Simulation summary

Q: What does r²SCAN give for La2Mo2Ge2C (C2/m, No. 12)?
A: The unscreened free-carrier plasma energy ħω_p is 2.29 eV, the minimum Drude plasma frequency over polarization directions is 2.15 eV, the lowest plasmon energy is 15.50 eV, the solar absorptance of an opaque sample is 50 %, the visible transmittance T_vis at a film thickness of 10 nm is 24 % and the width of the photon-energy range with hyperbolic dispersion is 0.00 eV.

Q: What does r²SCAN+U shifted to the HSE06 gap give for V5O9 (P1, No. 1)?
A: The refractive index at 589 nm in a direction 42° from the b axis is 2.93, the principal index of refraction at λ = 589 nm with vibration direction 38° from c is 3.06 and the refractive index for 589 nm light polarised at an angle of 53° to the a-axis is 3.95.

Q: What does r²SCAN give for Ni6Zn5In (Immm)?
A: The plasma frequency is 6.01 eV, the rms Fermi velocity ⟨v_F²⟩^(1/2) is 7.48 ×10⁵ m/s, the interconnect figure of merit ρλ is 10.7 ×10⁻¹⁶ Ω m², the lowest plasma frequency ωp is 5.14 eV, the maximum plasma frequency is 7.44 eV and the product of resistivity and electron mean free path along the most favourable axis is 6.97 ×10⁻¹⁶ Ω m².

Task: estimate the r²SCAN result for Hf2NiSi3 (Fmmm, No. 69).
Answer: ε2 at 0.5 eV excluding the intraband (Drude) term 59, ε2 at 0.75 eV excluding the intraband (Drude) term 43, ε2 at 1 eV excluding the intraband (Drude) term 36, ε2 at 1.25 eV excluding the intraband (Drude) term 28, ε2 at 1.5 eV excluding the intraband (Drude) term 23 and ε2 at 2 eV excluding the intraband (Drude) term 21

Task: estimate the r²SCAN+rVV10 result for BaGaBi2 (P4/mmm, No. 123).
Answer: ρλ along the worst axis 37.4 ×10⁻¹⁶ Ω m²

Q: What does r²SCAN+rVV10 give for MoO2(TeO3) (P2_1/c, No. 14)?
A: The effective mass of holes in the b direction is 1.5 mₑ, the effective hole mass 24° away from the [101] direction is 2.0 mₑ and the effective hole mass 11° away from the [10−1] direction is 3.5 mₑ.

Task: estimate the r²SCAN+rVV10 result for P (Amm2, No. 38).
Answer: nearest-neighbour P–P distance 2.14 Å

Task: estimate the r²SCAN result for Y3RhAl3Sn2 (P-62m, No. 189).
Answer: density of states at the Fermi level with spin-orbit coupling 0.27 per eV per atom